Computed values

Calculations on a sheet of Sn4S5Te2Se with DFT (PBEsol) (remark: doubtful: it includes the strain energy of another functional's geometry) yield a mixing enthalpy ΔH_mix with respect to Sn₄S₅Se₃ and Sn₄S₅Te₃ in the same 2D structure of 9.345 meV atom⁻¹.